When NaAg2YCl6 (R-3) is calculated with r²SCAN+rVV10, the magnetic moment per atom is 0.0 μB/atom.
We ran PBEsol on orthorhombic Ti2Nb2CuGe (#22) and found that its magnetic moment per atom is 0.0 μB/atom.
When tetragonal Y2Ag2In (#139) is calculated with r²SCAN, the magnetic moment per atom is 0.0 μB/atom.
We ran r²SCAN+U on cubic Cs2CrCl6 (#225) (remark: the magnetic order is undecided) and found that its magnetic moment per atom is 0.2 μB/atom.